First-principles data

[DFT (r2SCAN)] Cu₅NiAl₆Se₁₀S₂ (space group Pmm2): D_calc = 4.61 g/cm³, cohesion energy = 3.95 eV/atom, electronic density of states at the Fermi level N(EF) = 0.077 per eV per atom
[r²SCAN+rVV10] CeScCdH₇ (space group C2/m): D_calc = 4.42 g/cm³, decomposition energy (negative if stable) = 127 meV atom⁻¹, cohesion energy = 3.01 eV/atom, electronic density of states at the Fermi level N(EF) = 0.21 per eV per atom
[DFT (r2SCAN)] Ag₂HfTiO₅ (space group P1): D_calc = 7.12 g/cm³, decomposition energy (negative if stable) = 40 meV atom⁻¹, cohesion energy = 5.83 eV/atom
[DFT (r2SCAN)] Pd₂AuGaO₅ (space group Pmmm): D_calc = 8.41 g/cm³, decomposition energy (negative if stable) = 176 meV atom⁻¹, cohesion energy = 3.91 eV/atom, electronic density of states at the Fermi level N(EF) = 0.22 per eV per atom
[r²SCAN+rVV10] Ag2MnV3S8 (space group R3m): D_calc = 4.37 g/cm³, decomposition energy (negative if stable) = 9 meV atom⁻¹, cohesion energy = 4.38 eV/atom, electronic density of states at the Fermi level N(EF) = 0.46 per eV per atom
[DFT (r2SCAN)] LaTa₂NbN₆ (space group C2/m): D_calc = 8.34 g/cm³, decomposition energy (negative if stable) = 105 meV atom⁻¹, cohesion energy = 6.74 eV/atom
[r²SCAN+rVV10] LaMg₂AsS₅ (space group P1̄): D_calc = 3.76 g/cm³
[DFT (r2SCAN)] Sn4Si (space group P3): D_calc = 5.24 g/cm³, decomposition energy (negative if stable) = 71 meV atom⁻¹, cohesion energy = 3.47 eV/atom, electronic density of states at the Fermi level N(EF) = 0.05 per eV per atom
[HSEsol] Cu₁₅O₁₂(AsO₄)₂ (space group P1̄): D_calc = 6.08 g/cm³, decomposition energy (negative if stable) = 29 meV atom⁻¹
[r²SCAN+rVV10] ZrBi₂ (space group Pnnm), no spin: D_calc = 10.49 g/cm³, cohesion energy = 4.08 eV/atom, electronic density of states at the Fermi level N(EF) = 0.21 per eV per atom
[r²SCAN+U] palladium dioxide (space group Pbcn): D_calc = 7.33 g/cm³ [experiment: PdO2 (rutile, P42/mnm): density = 7.44 g/cm³ (powder, pycnometric)]
[DFT (r2SCAN)] Al₂RhO₅ (space group P2₁/c): D_calc = 5.35 g/cm³, decomposition energy (negative if stable) = 51 meV atom⁻¹, cohesion energy = 5.73 eV/atom, electronic density of states at the Fermi level N(EF) = 0.08 per eV per atom
[DFT (r2SCAN)] Ba₄CuO₄ (space group R3̄m): D_calc = 5.39 g/cm³, decomposition energy (negative if stable) = 207 meV atom⁻¹, cohesion energy = 4.85 eV/atom, electronic density of states at the Fermi level N(EF) = 0.23 per eV per atom
[DFT (r2SCAN)] PtSc2O5 (space group Cc), no spin: D_calc = 6.56 g/cm³, cohesion energy = 6.08 eV/atom
[DFT (r2SCAN)] YFe (space group R3̄m): D_calc = 5.09 g/cm³, cohesion energy = 4.25 eV/atom, electronic density of states at the Fermi level N(EF) = 0.964 per eV per atom
[r²SCAN+rVV10] CrVTe₄ (space group P2₁/c): D_calc = 6.81 g/cm³, decomposition energy (negative if stable) = 31 meV atom⁻¹, cohesion energy = 3.55 eV/atom, electronic density of states at the Fermi level N(EF) = 0.27 per eV per atom
[r²SCAN+U] vanadium ferrite (space group Imma): D_calc = 5.00 g/cm³, decomposition energy (negative if stable) = 7 meV atom⁻¹
[r²SCAN+U] Zn₄NiO₅ (space group R3m): D_calc = 5.85 g/cm³, decomposition energy (negative if stable) = 60 meV atom⁻¹
[DFT (r2SCAN)] rhombohedral perovskite LAO: D_calc = 6.52 g/cm³, decomposition energy (negative if stable) = -69 meV atom⁻¹, cohesion energy = 6.82 eV/atom [experiment: density = 6.532 g/cm³ (perovskite, from unit-cell volume)]
[DFT (r2SCAN)] ordered Sc₀.₅Ga₀.₅N (space group Pna2₁), no spin: D_calc = 4.64 g/cm³, cohesion energy = 5.34 eV/atom
[r²SCAN+rVV10] MnSb₂Se₅ (space group P1̄): D_calc = 5.47 g/cm³, decomposition energy (negative if stable) = 29 meV atom⁻¹, cohesion energy = 3.23 eV/atom, electronic density of states at the Fermi level N(EF) = 0.06 per eV per atom
[r²SCAN+rVV10] Tl₈PbInTe₆ (space group I4/m): D_calc = 8.90 g/cm³, cohesion energy = 2.84 eV/atom, electronic density of states at the Fermi level N(EF) = 0.205 per eV per atom
[DFT (r2SCAN)] SmAgUO5 (space group P-1): D_calc = 7.95 g/cm³, decomposition energy (negative if stable) = 65 meV atom⁻¹
[DFT (r2SCAN)] Sr₃WCr₂MnCu₂ (space group P3̄m1): D_calc = 5.21 g/cm³, decomposition energy (negative if stable) = 122 meV atom⁻¹, cohesion energy = 3.41 eV/atom, electronic density of states at the Fermi level N(EF) = 0.48 per eV per atom
[DFT (r2SCAN)] HfAgSn₂ (space group I4̄m2): D_calc = 10.27 g/cm³, decomposition energy (negative if stable) = 95 meV atom⁻¹, cohesion energy = 4.04 eV/atom, electronic density of states at the Fermi level N(EF) = 0.25 per eV per atom
[DFT (r2SCAN)] NbRuIn₂Sn₃ (space group P4₂/mcm): D_calc = 8.47 g/cm³, decomposition energy (negative if stable) = 274 meV atom⁻¹, cohesion energy = 3.80 eV/atom, electronic density of states at the Fermi level N(EF) = 0.60 per eV per atom
[r²SCAN+rVV10] Zn₂CrS₄ (space group Pmn2₁): D_calc = 4.05 g/cm³, decomposition energy (negative if stable) = 115 meV atom⁻¹, cohesion energy = 3.62 eV/atom
[hybrid DFT (HSE06)] La₅P₃Te (space group R3m): D_calc = 5.39 g/cm³, decomposition energy (negative if stable) = 29 meV atom⁻¹
[r²SCAN+rVV10] GeS₃ (space group P1): D_calc = 2.72 g/cm³, decomposition energy (negative if stable) = 29 meV atom⁻¹, cohesion energy = 3.59 eV/atom [experiment: GeS3 (amorphous): density = 2.5 g/cm³]
[r²SCAN+rVV10] KYO₂ (space group R3̄m): D_calc = 4.20 g/cm³, decomposition energy (negative if stable) = -154 meV atom⁻¹, cohesion energy = 5.81 eV/atom
[r²SCAN+rVV10] MnP-type iron(II) sulfide (space group Pnma): D_calc = 5.05 g/cm³, decomposition energy (negative if stable) = 29 meV atom⁻¹, cohesion energy = 4.50 eV/atom [experiment: FeS (NiAs type, P63/mmc): cohesive energy = 4.14 eV per atom; FeS (phase not stated): density = 4.62 g/cm³]
[r²SCAN+rVV10] InSbSiSe₅ (space group P2₁/c): D_calc = 4.70 g/cm³, decomposition energy (negative if stable) = 54 meV atom⁻¹, cohesion energy = 3.41 eV/atom